DFT results

Zn8SSe7 [P3m1], Cl substituting for Se (site 3 of 7), 1 in 21 | r2SCAN | length of lattice vector a 3.988 angstrom | lattice parameter c 26.26 angstrom | avg. dopant–NN distance (4 neighbors) 2.580 angstrom | relative change in mean atomic volume 1.134 %
Mg2CdZnTe4 [No. 160] | HSE06 | length of lattice vector a 4.526 angstrom | lattice parameter c 44.56 angstrom